First-principles data

- AgSO4 (P-1): r2SCAN+D4 theoretical minimum vertical gap between the valence and conduction bands 0.72 eV